Calculated properties

HSE06 on r²SCAN geometries gives a Zn atom (neighbours O at 1.91, 1.91, 1.93 and 2.09 Å; nearest metal Zn at 2.87 Å; 2.53 Å from the defect) at interstitial H (charge 0; as H on metal; nearest metals Zn at 1.8 Å, In at 2.4 Å, Zn at 2.5 Å, In at 2.9 Å and Ga at 3.2 Å) in low-density a-InGaZnO4 (ρ = 5.53 g/cm³) (remark: a learned potential made the glass; the isotropic part lacks core polarization; this form is never the stable one in HSE06) a ⁶⁷Zn Fermi contact coupling constant of -7.7 MHz, a smallest-magnitude principal value of the ⁶⁷Zn hyperfine tensor of -7.3 MHz, a ⁶⁷Zn HFC tensor principal value of intermediate magnitude of -7.8 MHz and a largest-magnitude ⁶⁷Zn A-tensor principal component of -8.0 MHz.